Computed values

Calculations on Nb₂Cs₂O₅S (P1̄) with r²SCAN+rVV10 yield a calculated density of 4.48 g/cc, an energy relative to the most stable decomposition products of 29 meV/atom and a cohesive energy of the solid of 5.78 eV per atom.